Computed values

GaAlSb2 (P-4m2), interstitial C, an ordered alloy by HSE06 => distance from the C atom to its nearest neighbour, Al (charge +1) 1.94 Å, distance from the C atom to its nearest neighbour, Al (charge 0) 1.93 Å, distance from the C atom to its nearest neighbour, Ga (charge -1) 2.00 Å, distance from the C atom to its nearest neighbour, Ga (charge -2) 1.97 Å
cubic ordered AlSb₀.₇₅As₀.₂₅ (P-43m), C in an interstitial position, an ordered alloy by r²SCAN+rVV10 => distance from the C atom to its nearest neighbour, Al (charge +1) 1.95 Å, distance from the C atom to its nearest neighbour, Al (charge 0) 1.92 Å, distance from the C atom to its nearest neighbour, Al (charge -1) 1.97 Å, distance from the C atom to its nearest neighbour, Al (charge -2) 1.94 Å